Simulation summary

PET-OMat-S (machine-learned potential) predicts that Ga2In2B4AsP7 (space group P1, #1) (P1 configuration, 26% heteroatomic pairs) (remark: doubtful: a label or description may not fit the structure that was computed) has an energy relative to the P1 order with 32% unlike pairs of 11.41 meV/atom.